Simulation summary

DFT-r2SCAN predicts that B at the Zn position in sphalerite ZnSe has a Bader charge of the B atom (defect charge +1) of 0.77 e.
optB86b-vdW predicts that an antiparallel PtS2/HfS2 heterobilayer with AbC BaC stacking (PtS2 on top) (stacking sequence read from the bottom up, capital letters denote anions, lattice-matched by strain) (remark: not checked against measurements) has a valence band maximum relative to the vacuum above of -6.381 eV and a conduction band minimum relative to the vacuum above of -5.549 eV.
r2SCAN ΔSCF on r2SCAN+rVV10 geometries gives a Cl atom (in Cl3Si; bonded to Si, and to Rh of the surface; one of 2 alike) of reacted SiCl4 (split into Cl3Si (on Rh) and Cl (on Rh)) on uncovered (111) face of rhodium (adsorbed at an areal density of 1.01/nm²) (remark: not checked against measurements; other products may be lower) a core-level Cl 2p3/2 binding-energy shift (relative to Cl bonded to Si in gaseous SiCl4, after adding the adsorbate-free surface's work function) of -2.49 eV, an initial-state part of the Cl 2p3/2 shift (relative to Cl bonded to Si in gaseous SiCl4, after adding the adsorbate-free surface's work function) of 0.44 eV and a final-state (screening) part of the Cl 2p3/2 shift (relative to Cl bonded to Si in gaseous SiCl4, after adding the adsorbate-free surface's work function) of -2.93 eV.
transition-state theory on optB88-vdW//r2SCAN+rVV10 gives TiCl4 adsorbed on a full inhibitor layer of acetic acid (bound by AcOH → C2H3O2* + ½ H2; 7.6 per nm²), less one molecule per cell, on clean (0001) facet of Ru (1.57 nm² of surface per supercell) (remark: not checked against measurements; with estimated vibrations) a Arrhenius activation energy of molecular desorption (250 °C) of 0.62 eV, a log10 of the rate constant of molecular desorption in s⁻¹ (150 °C) of 8.7, a log10 of the rate constant of molecular desorption in s⁻¹ (250 °C) of 10.2 and a log10 of the rate constant of molecular desorption in s⁻¹ (350 °C) of 11.1.
DFT-r2SCAN gives Co at the Zr position (CoZr) in monoclinic zirconium oxide (total magnetization (μB): 5 for q = 0, 4 for q = -1) (remark: the spin is unsure) a mass-weighted displacement ΔQ between the charge states (0/-1) of 1.55 amu^½ Å and a largest displacement of an atom between the charge states (0/-1) of 0.12 Å.
a collision-limit estimate on CCSD(T)//PBE0-D3(BJ) predicts that the gas-phase reaction Y(NHtBu)3 → Y(NHtBu)2 + NHtBu (remark: not checked against measurements) has a log10 of an upper bound on the high-pressure rate constant in s⁻¹ (200 °C) of -21.9, a log10 of an upper bound on the high-pressure rate constant in s⁻¹ (300 °C) of -14.3 and a log10 of an upper bound on the high-pressure rate constant in s⁻¹ (400 °C) of -9.0.
PBEsol on rescaled r2SCAN geometries predicts that a free-standing 0.4 nm thick (110) film of NiAl in Pm-3m (2 atomic layers) has a density of states at the Fermi level of 0.749 states/(eV atom).
HISS gives interstitial O (O_{i}) in monoclinic hafnium dioxide (total magnetization (μB): 1 for q = +1, 0 for q = 0) (remark: such values missed their lab check) a relaxation energy (charge +1, from the geometry of charge 0) of 1.57 eV and a relaxation energy (charge 0, from the geometry of charge +1) of 1.93 eV.